orthorhombic C1 Hf2 N5 Zr4 in Pmmm, orthorhombic, O on the N site (site 1 of 3), 1 in 20
functional: GGA-PBEsol
density of states within about 0.4 eV of the Fermi level: 0.312 states/eV per atom